Hf2ZrTaSi2 in Fmm2, W substituting for Hf, 1 in 12 by PBEsol → average DOS within approximately ±0.4 eV of the Fermi level 0.466 states/eV per atom